Formula; Space group; System; Functional; Remark; Calculated smallest direct gap [eV]
ordered GeS0.2Te0.8(010) surface; Cm, monoclinic; 8.1 Å film; HSE06@PBE; doubtful; 1.088